Calculated properties

Within TM, SrGa2Al4 (space group Cmmm) is found to have a DOS within ~0.2 eV of E_F of 0.458 states/eV per atom.